With r2SCAN meta-GGA, we obtain for ZnPd3Ag2 (P4/mmm) a formation energy of -0.28 eV/atom.